First-principles data

With harmonic transition-state theory on optB88-vdW//rev-vdW-DF2, we obtain for CH3CH2OH* → CH3CHOH* + H* on Mo(110) precovered with 4.5 N(CH3)2/nm² (supercell area of 1.12 nm²) (remark: the same calculation in rev-vdW-DF2 missed its lab check on clean surfaces' barriers; the layer rearranges into a higher form than its reference, and a lower one may exist) a log10 of the forward rate constant in s⁻¹ at 200 °C of 4.0, a log10 of the forward rate constant in s⁻¹ at 300 °C of 5.2, a log10 of the forward rate constant in s⁻¹ at 400 °C of 6.1, a log₁₀(k_−1/s⁻¹), reverse step, per site with θ = 1 for each reacting adsorbate, T = 300 °C of 5.4 and a log10 of the reactive sticking coefficient at 300 °C, neglecting site blocking by the layer of -6.8.